Task: estimate the RPBE//rev-vdW-DF2 result for the reaction CoCp(CO)2* → Co(cyclo[CCHCHCHCH])(CO)2* + H* on Si-terminated CoSi2(111) precovered with 8.1 Cl per nm² (1.49 nm² surface supercell) (remark: the surface itself rearranges; the layer rearranges into a higher form than its reference, and a lower one may exist; the reactant is unbound in this method, so this means little).
Answer: activation energy (Ea) relative to the adsorbed reactant state 3.90 eV

Task: estimate the rev-vdW-DF2 result for the reaction Ir(cyclo[CCH2CH2CHCHCH2CH2CH])(MeCp)* → Ir(MeCp)* + cyclo[CCH2CH2CHCHCH2CH2CH]* on Ir(111) precovered with 3.7 N per nm² (1.61 nm² surface supercell) (remark: this method missed its lab check on clean surfaces' barriers; an adsorbate's ring lies on the surface, and has nearly left its metal; DFT didn't follow the whole path).
Answer: activation energy (Ea) relative to the adsorbed reactant state 1.90 eV

Q: What does rev-vdW-DF2 give for CH3CH2I* → CH2CH2I* + H* on Rh(111) at a MeCp precoverage of 1.9 nm⁻² (1.57 nm² surface supercell) (remark: this method missed its lab check on clean surfaces' barriers; only an estimate, as no saddle converged; a reactant or product has no intact minimum; further bonds break past the saddle)?
A: The activation energy (Ea) relative to the adsorbed reactant state is 0.94 eV.

Task: estimate the optB88-vdW//rev-vdW-DF2 result for the reaction Ru(tmm)(CO)3* → Ru(tmm)(CO)2* + CO* on Ru(0001) precovered with 7.5 CO per nm² (1.59 nm² cell, tmm: trimethylenemethane) (remark: the same calculation in rev-vdW-DF2 missed its lab check on clean surfaces' barriers; an earlier saddle may be higher).
Answer: activation energy (Ea) relative to the adsorbed reactant state 0.10 eV and transition-state energy relative to the gas-phase reactant -2.23 eV

Q: What does r2SCAN+rVV10//rev-vdW-DF2 give for the reaction CCC* → C2* + C* on Al/Cu-terminated θ-CuAl2(101) (remark: the same calculation in rev-vdW-DF2 missed its lab check; the surface itself rearranges)?
A: The activation energy (Ea) relative to the adsorbed reactant state is 1.56 eV.

Q: What does RPBE//rev-vdW-DF2 give for the reaction SiI2OCH(CH2N(CH3)2)(CH3)* → dmap* + SiI2* on Ni/Si-terminated NiSi(010) (axes b < a < c) (dmap: 1-dimethylamino-2-propoxide) (remark: the surface itself rearranges; may include a sideways shift of the top layer, which this method favours)?
A: The activation energy (Ea) relative to the adsorbed reactant state is 0.41 eV.

Task: estimate the optB88-vdW//rev-vdW-DF2 result for MoF6* → MoF5* + F* on Mo(321) precovered with 10.8 F/nm² (1.11 nm² surface supercell) (remark: the same calculation in rev-vdW-DF2 missed its lab check on clean surfaces' barriers; it may split as it lands).
Answer: activation energy (Ea) relative to the adsorbed reactant state 0.22 eV

Task: estimate the rev-vdW-DF2 result for the reaction AlCl3* → AlCl2* + Cl* on Al-terminated RuAl(100) precovered with 1.9 chd per nm² (1.61 nm² cell, chd: 1,3-cyclohexadiene) (remark: this method missed its lab check on clean surfaces' barriers; the saddle has no imaginary mode on a rigid slab).
Answer: activation energy (Ea) relative to the adsorbed reactant state 0.61 eV and transition-state energy relative to the gas-phase reactant -2.09 eV

Task: estimate the optB88-vdW//rev-vdW-DF2 result for the reaction SiH3N(CH3)2* → N(CH3)2* + SiH3* on Ru/Si-terminated CsCl-type RuSi(110) precovered with 12.3 O per nm² (0.97 nm² surface supercell) (remark: the same calculation in rev-vdW-DF2 missed its lab check on clean surfaces' barriers; the surface itself rearranges; the layer rearranges into a lower form than its reference; an adsorbed state may be short-lived; it may split as it lands; counts from the reactant's rearranged layer; the top may be too high, as its layer is in a higher form than the reactant's; the search may have missed a lower arrangement of the layer; may include a further rebuilding of the surface).
Answer: activation energy (Ea) relative to the adsorbed reactant state 1.88 eV

Task: estimate the optB88-vdW//rev-vdW-DF2 result for the CH3NH* → CH3N* + H* step on Al-terminated D0₂₃-ZrAl3(110) (remark: the same calculation in rev-vdW-DF2 missed its lab check).
Answer: activation energy (Ea) relative to the adsorbed reactant state 1.36 eV

Task: estimate the rev-vdW-DF2 result for the reaction Al(Me-amd)Cl2* → Al(Me-amd)Cl* + Cl* on Al-terminated NiAl(100) (Me-amd: N,N'-dimethylacetamidinate) (remark: this method missed its lab check).
Answer: activation energy (Ea) relative to the adsorbed reactant state 0.46 eV and transition-state energy relative to the gas-phase reactant -3.04 eV

Q: What does optB88-vdW//rev-vdW-DF2 give for the reaction Ti(CH2)(CH3)Cp2* → Ti(CH3)Cp2* + CH2* on Si/Ti-terminated C54-TiSi2(131) (axes a < b < c) (remark: the same calculation in rev-vdW-DF2 missed its lab check; an adsorbate's ring lies on the surface, and has nearly left its metal; a lower path, on which other bonds change too, may exist)?
A: The activation energy (Ea) relative to the adsorbed reactant state is 1.02 eV.

Task: estimate the optB88-vdW//rev-vdW-DF2 result for the dissociation of adsorbed CH3CH(CH3)OH into adsorbed CH3C(CH3)OH and H on Pt(111) (remark: the same calculation in rev-vdW-DF2 missed its lab check; further bonds break past the saddle).
Answer: activation energy (Ea) relative to the adsorbed reactant state 0.54 eV and transition-state energy relative to the gas-phase reactant -0.27 eV